When HgCdMgTe3 (Cm) is calculated with MACE-MPA-0 (machine-learned potential), the V/N is 36.2 Å³/atom.

When a neutral Zr vacancy (VZr) in PdZrBa2O6 (Fm-3m) (40-atom cell, from the pure elements) is calculated with r2SCAN, the E_f is 14.83 eV.

We ran r2SCAN on SnZnTi6 (P4/mmm) and found that its calculated band gap is 0.00 eV.

When the (11-20) surface of MgZn3Te4 (P3m1) (6.5 Å film) is calculated with LDA, the ionization energy is 5.76 eV.

When Mn2SrSiGe (Cmcm) is calculated with optB86b-vdW (remark: doubtful: it includes the strain energy of another functional's geometry), the formation energy referenced to the I4/mmm phases of SrMn2Ge2 and SrMn2Si2 is 1.602 meV/atom.

We ran HSE06 on a neutral Te vacancy (site 4 of 6) in Cd4HgZnTe6 (Cm) (36-atom cell) and found that its calculated maximum gap around the Fermi energy is 1.396 eV and its calculated energy gap between occupied and unoccupied states is 1.396 eV.

When a substitutional Ga impurity at the Ge site (GaGe) (next to 2 Ge, 7 Si, 3 Ti and 2 Zr) in ordered Zr0.25Ti0.75Ge0.75Si1.25 (P2) (1 in 9) is calculated with LDA (remark: doubtful: it includes the strain energy of another functional's geometry), the substitutional energy is 0.30 eV.

When Mo substituting for Hf (13-fold site) in Hf4Pd (I4/mmm) (1 in 20) is calculated with LDA (remark: doubtful: it includes the strain energy of another functional's geometry), the substitutional energy is 1.01 eV.

When AgNi4S8 (F-43m) is calculated with PBEsol+DMFT, the largest long-lived d-shell local moment in the paramagnetic state is 0.109 μ_B, the max. instantaneous d moment is 1.123 μ_B and the quasiparticle mass enhancement is 1.151.

We ran HSE06 on Au substituting for Sb in Sb2Se2Te (R-3m) (1 in 26) (remark: doubtful: it includes the strain energy of another functional's geometry) and found that its substitutional energy is 1.40 eV.

We ran HSE06 on a neutral Ge vacancy (VGe) in Ir7Y4Ge6 (Im-3m) (34-atom cell) and found that its density of electronic states g(E) within roughly 0.4 eV on either side of the Fermi level is 0.370 states/eV per atom.

We ran r2SCAN on Se substituting for As (site 1 of 2) in In8N3As5 (I-4m2) (1 in 10) and found that its lattice parameter along the a axis is 8.045 Å, its c is 11.44 Å, its average distance from the dopant site to its 4 nearest neighbors is 2.707 Å and its volumetric strain based on volume per atom is 0.419 %.